Task: estimate the transition-state theory on r2SCAN+rVV10 (no better than guessing on published processes) result for the initial uptake of (cyclopentadienyl)tris(dimethylamido)hafnium after the inhibitor butanoic acid (100 Pa; a layer with a one-molecule gap in each cell wherever it stays) on clean W(110) compared with amorphous SiO2 with an OH density of 4.1 nm⁻² (precursor pressure at the surface 10 Pa) (remark: this method missed its lab check on sticking probabilities; first steps on ideal surfaces, not a film's selectivity; one patch of a glass that a learned potential made; the slab has a lower form; this approach missed its lab check on selectivity; uptake on SiO2 is rough; uptake on W(110) is rough).
Answer: log10[uptake rate on W(110) / uptake rate on SiO2] at 150 °C -0.8, log10[uptake rate on W(110) / uptake rate on SiO2] at 250 °C -2.7 and log10[uptake rate on W(110) / uptake rate on SiO2] at 350 °C -4.0